MoO2Cl2* + H* → MoO2Cl* + HCl* on Mo(321) predosed to 10.8 H per nm², 1.11 nm² cell; harmonic transition-state theory on rev-vdW-DF2 (remark: this method missed its lab check on clean surfaces' barriers; a pose with a barely broken bond is lower; an adsorbed state may be short-lived; it may split as it lands; the layer rearranges into a higher form than its reference, and a lower one may exist; only an estimate, as no saddle converged; may be too fast, as any rise to the separated fragments isn't counted); log10 of the forward rate constant in s⁻¹ (200 °C, per site at unit coverages) -7.4; log10 of the forward rate constant in s⁻¹ (300 °C, per site at unit coverages) -3.6; log10 of the forward rate constant in s⁻¹ (400 °C, per site at unit coverages) -0.9
dissociation of adsorbed RhHF5 into adsorbed RhF5 and H on Rh(111); harmonic transition-state theory on optB88-vdW//rev-vdW-DF2 (remark: the same calculation in rev-vdW-DF2 missed its lab check on barriers); log10 of the forward rate constant in s⁻¹ (200 °C) 12.6; log10 of the forward rate constant in s⁻¹ (300 °C) 12.7; log10 of the forward rate constant in s⁻¹ (400 °C) 12.7; log10 of the backward rate constant in s⁻¹ (300 °C, per site at unit coverages) 4.6
the reaction TiI4* + AlI2* → AlI3* + TiI3* on Al-terminated γ-TiAl(110); harmonic transition-state theory on r2SCAN+rVV10//rev-vdW-DF2 (remark: the same calculation in rev-vdW-DF2 missed its lab check on barriers; the energy of spin polarization is rev-vdW-DF2's; an adsorbed state has a lower form, perhaps behind a barrier; the path may rise further; a lower minimum lies just before the saddle; only an estimate, as no saddle converged; the slab's lower magnetic state isn't used; a reactant or product has no intact minimum; further bonds break past the saddle); log10 of the forward rate constant in s⁻¹ (200 °C, per site at unit coverages) 11.9; log10 of the forward rate constant in s⁻¹ (300 °C, per site at unit coverages) 12.0; log10 of the forward rate constant in s⁻¹ (400 °C, per site at unit coverages) 12.0
the reaction Ru(acac)2(CO)* → Ru(acac)2* + CO* on Ru(10-11), acac: acetylacetonate; harmonic transition-state theory on rev-vdW-DF2 (remark: this method missed its lab check on barriers; an earlier saddle may be higher; no saddle was found on the path); log10 of the forward rate constant in s⁻¹ (200 °C) 11.2; log10 of the forward rate constant in s⁻¹ (300 °C) 11.8; log10 of the forward rate constant in s⁻¹ (400 °C) 12.2; log10 of the backward rate constant in s⁻¹ (300 °C, per site at unit coverages) 10.8
the reaction AlCl3* → AlCl2* + Cl* on Al-terminated RuAl(100); harmonic transition-state theory on rev-vdW-DF2 (remark: this method missed its lab check on barriers; no saddle was found on the path); log10 of the forward rate constant in s⁻¹ (200 °C) 7.9; log10 of the forward rate constant in s⁻¹ (300 °C) 9.0; log10 of the forward rate constant in s⁻¹ (400 °C) 9.8; log10 of the backward rate constant in s⁻¹ (300 °C, per site at unit coverages) 12.4; log10 of the reaction probability per collision from the gas (300 °C) 0.0
CHNH(ads) → CH(ads) + NH(ads) on mixed-terminated (Co/Si) CoSi(100); harmonic transition-state theory on RPBE//rev-vdW-DF2; log10 of the forward rate constant in s⁻¹ (200 °C) -1.3; log10 of the forward rate constant in s⁻¹ (300 °C) 1.2; log10 of the forward rate constant in s⁻¹ (400 °C) 3.0; log10 of the backward rate constant in s⁻¹ (300 °C, per site at unit coverages) 3.5
dissociation of adsorbed RhI into adsorbed Rh and adsorbed I on Al/Rh-terminated RhAl(110); harmonic transition-state theory on r2SCAN+rVV10//rev-vdW-DF2 (remark: the same calculation in rev-vdW-DF2 missed its lab check on barriers); log10 of the forward rate constant in s⁻¹ (200 °C) 8.3; log10 of the forward rate constant in s⁻¹ (300 °C) 9.0; log10 of the forward rate constant in s⁻¹ (400 °C) 9.5; log10 of the backward rate constant in s⁻¹ (300 °C, per site at unit coverages) 9.9
reaction cyclo[CH2CH2CH2CH2CH2CH]* → cyclo[CH2CH2CH2CH2CHCH]* + H* on Si-terminated C49-TiSi2(021) (axes a < c < b); harmonic transition-state theory on rev-vdW-DF2 (remark: this method missed its lab check on barriers); log10 of the forward rate constant in s⁻¹ (200 °C) 0.4; log10 of the forward rate constant in s⁻¹ (300 °C) 2.7; log10 of the forward rate constant in s⁻¹ (400 °C) 4.2; log10 of the backward rate constant in s⁻¹ (300 °C, per site at unit coverages) 4.1
SiICH2CHCH2* → CH2CHCH2* + SiI* over the Si-terminated (011) facet of IrSi (b < a < c); harmonic transition-state theory on rev-vdW-DF2 (remark: this method missed its lab check on barriers); log10 of the forward rate constant in s⁻¹ (200 °C) 3.3; log10 of the forward rate constant in s⁻¹ (300 °C) 5.2; log10 of the forward rate constant in s⁻¹ (400 °C) 6.4
Cl transfer from adsorbed Al(CH3CH(CH2)CH3)2Cl to the Al-terminated θ-CuAl2(001) surface (leaving adsorbed Al(CH3CH(CH2)CH3)2); harmonic transition-state theory on rev-vdW-DF2 (remark: this method missed its lab check on barriers); log10 of the forward rate constant in s⁻¹ (200 °C) 9.7; log10 of the forward rate constant in s⁻¹ (300 °C) 10.3; log10 of the forward rate constant in s⁻¹ (400 °C) 10.7; log10 of the backward rate constant in s⁻¹ (300 °C, per site at unit coverages) 11.8; log10 of the reaction probability per collision from the gas (300 °C) 0.0
dissociation step *CCC → *C2 + *C on the Si-terminated (110) facet of Mo3Si; harmonic transition-state theory on rev-vdW-DF2 (remark: this method missed its lab check on barriers); log10 of the forward rate constant in s⁻¹ (200 °C) 0.9; log10 of the forward rate constant in s⁻¹ (300 °C) 3.1; log10 of the forward rate constant in s⁻¹ (400 °C) 4.7; log10 of the backward rate constant in s⁻¹ (300 °C, per site at unit coverages) 5.0
CCHCHC(C)C(a) → CCHCHCC(a) + C(a) on the iridium (211) surface; harmonic transition-state theory on rev-vdW-DF2 (remark: this method missed its lab check on barriers); log10 of the forward rate constant in s⁻¹ (200 °C) -2.7; log10 of the forward rate constant in s⁻¹ (300 °C) 0.2; log10 of the forward rate constant in s⁻¹ (400 °C) 2.2; log10 of the backward rate constant in s⁻¹ (300 °C, per site at unit coverages) -1.0
the reaction Ti(C2H4)(CH3)Cl2* → Ti(CH3)Cl2* + C2H4* on Al-terminated Al3Ti(110); harmonic transition-state theory on rev-vdW-DF2 (remark: this method missed its lab check on barriers); log10 of the forward rate constant in s⁻¹ (200 °C) 7.6; log10 of the forward rate constant in s⁻¹ (300 °C) 8.7; log10 of the forward rate constant in s⁻¹ (400 °C) 9.4; log10 of the backward rate constant in s⁻¹ (300 °C, per site at unit coverages) 12.1
the reaction Ta(CH3)3* → Ta(CH3)2* + CH3* on Al-terminated Al3Ta(110); harmonic transition-state theory on rev-vdW-DF2 (remark: this method missed its lab check on barriers; the saddle has no imaginary mode on a rigid slab); log10 of the forward rate constant in s⁻¹ (200 °C) 6.8; log10 of the forward rate constant in s⁻¹ (300 °C) 8.0; log10 of the forward rate constant in s⁻¹ (400 °C) 8.8; log10 of the backward rate constant in s⁻¹ (300 °C, per site at unit coverages) 7.0
reaction Ni(tmeda)Cl2* + Si* → Ni(tmeda)Cl* + SiCl* on Ni-terminated δ-Ni2Si(100) (axes b < a < c), tmeda: tetramethylethylenediamine; harmonic transition-state theory on rev-vdW-DF2 (remark: this method missed its lab check on barriers; the surface itself rearranges); log10 of the forward rate constant in s⁻¹ (200 °C, per site at unit coverages) 5.1; log10 of the forward rate constant in s⁻¹ (300 °C, per site at unit coverages) 6.6; log10 of the forward rate constant in s⁻¹ (400 °C, per site at unit coverages) 7.6; log10 of the backward rate constant in s⁻¹ (300 °C, per site at unit coverages) -4.7
dissociation of adsorbed BH2 into adsorbed BH and H on Ni(111); harmonic transition-state theory on RPBE//rev-vdW-DF2; log10 of the forward rate constant in s⁻¹ (200 °C) 12.2; log10 of the forward rate constant in s⁻¹ (300 °C) 12.4; log10 of the forward rate constant in s⁻¹ (400 °C) 12.6; log10 of the backward rate constant in s⁻¹ (300 °C, per site at unit coverages) 10.9
the reaction CH3C(CH)CH3* → CH3C(CH)CH2* + H* on Cu(111); harmonic transition-state theory on r2SCAN+rVV10//rev-vdW-DF2 (remark: the same calculation in rev-vdW-DF2 missed its lab check on barriers); log10 of the forward rate constant in s⁻¹ (200 °C) 3.1; log10 of the forward rate constant in s⁻¹ (300 °C) 4.8; log10 of the forward rate constant in s⁻¹ (400 °C) 5.9; log10 of the backward rate constant in s⁻¹ (300 °C, per site at unit coverages) 5.7
the reaction Ni(CH3CH(CH2)CH3)(tmeda)Cl* + H* → Ni(tmeda)Cl* + CH3CH(CH3)CH3* on Al/Ni-terminated NiAl(110), tmeda: tetramethylethylenediamine; harmonic transition-state theory on rev-vdW-DF2 (remark: this method missed its lab check on barriers; further bonds break past the saddle); log10 of the forward rate constant in s⁻¹ (200 °C, per site at unit coverages) 4.6; log10 of the forward rate constant in s⁻¹ (300 °C, per site at unit coverages) 6.2; log10 of the forward rate constant in s⁻¹ (400 °C, per site at unit coverages) 7.3; log10 of the backward rate constant in s⁻¹ (300 °C, per site at unit coverages) -7.9
dissociation of adsorbed Ti(NH)F4 into adsorbed Ti(NH)F3 and F on the N/Ti-terminated TiN(100) surface; harmonic transition-state theory on rev-vdW-DF2 (remark: this method missed its lab check on barriers); log10 of the forward rate constant in s⁻¹ (200 °C) 0.2; log10 of the forward rate constant in s⁻¹ (300 °C) 2.4; log10 of the forward rate constant in s⁻¹ (400 °C) 4.0; log10 of the backward rate constant in s⁻¹ (300 °C, per site at unit coverages) 2.6
the reaction CH3CH2CH3* → CH3CH2CH2* + H* on Al/Co-terminated CoAl(110); harmonic transition-state theory on optB88-vdW//rev-vdW-DF2 (remark: the same calculation in rev-vdW-DF2 missed its lab check on barriers); log10 of the forward rate constant in s⁻¹ (200 °C) 5.5; log10 of the forward rate constant in s⁻¹ (300 °C) 6.6; log10 of the forward rate constant in s⁻¹ (400 °C) 7.4; log10 of the backward rate constant in s⁻¹ (300 °C, per site at unit coverages) 5.8; log10 of the reaction probability per collision from the gas (300 °C) -5.2
dissociation of adsorbed CH3CN into adsorbed CH2CN and H on the Ni/Si-terminated NiSi(111) surface; harmonic transition-state theory on RPBE//rev-vdW-DF2; log10 of the forward rate constant in s⁻¹ (200 °C) 1.3; log10 of the forward rate constant in s⁻¹ (300 °C) 3.3; log10 of the forward rate constant in s⁻¹ (400 °C) 4.7; log10 of the backward rate constant in s⁻¹ (300 °C, per site at unit coverages) 2.6; log10 of the reaction probability per collision from the gas (300 °C) -7.3
the reaction CH2NH* → CH2* + NH* on N-terminated ε-TaN(10-11); harmonic transition-state theory on RPBE//rev-vdW-DF2; log10 of the forward rate constant in s⁻¹ (200 °C) -0.9; log10 of the forward rate constant in s⁻¹ (300 °C) 1.6; log10 of the forward rate constant in s⁻¹ (400 °C) 3.4; log10 of the backward rate constant in s⁻¹ (300 °C, per site at unit coverages) -6.8; log10 of the reaction probability per collision from the gas (300 °C) 0.0
reaction Si3H8* → SiH3SiHSiH3* + H* on Ru/Si-terminated CsCl-type RuSi(110) precovered with 1.2 dmbd per nm², 1.7 nm² cell, dmbd: 2,3-dimethylbutadiene; harmonic transition-state theory on rev-vdW-DF2 (remark: this method missed its lab check on clean surfaces' barriers; an adsorbate has partly split; it may split as it lands; the surface itself rearranges); log10 of the forward rate constant in s⁻¹ (200 °C) 4.7; log10 of the forward rate constant in s⁻¹ (300 °C) 6.0; log10 of the forward rate constant in s⁻¹ (400 °C) 7.0
reaction SiH3* → SiH2* + H* on Si-terminated ZrSi2(021) (axes c < a < b); harmonic transition-state theory on optB88-vdW//rev-vdW-DF2 (remark: the same calculation in rev-vdW-DF2 missed its lab check on barriers); log10 of the forward rate constant in s⁻¹ (200 °C) 7.2; log10 of the forward rate constant in s⁻¹ (300 °C) 8.2; log10 of the forward rate constant in s⁻¹ (400 °C) 8.8; log10 of the backward rate constant in s⁻¹ (300 °C, per site at unit coverages) 6.7